Calculated properties

Task: estimate the DFT-PBEsol result for a La<sub>Ba</sub> center in orthorhombic BaZn<sub>5</sub> (space group Cmcm, #63) (on 1 of 4 sublattice sites).
Answer: energy of substitution -0.30 eV

Q: What does DFT-HSE06 give for a Fe<sub>Ag</sub> center (6-fold site) in cubic Ag<sub>4</sub>TeO<sub>4</sub>S (space group P2<sub>1</sub>3, #198) (on 1 of 16 sublattice sites) (remark: doubtful)?
A: The calculated width of the largest electronic gap close to E<sub>F</sub> is 0.771 eV.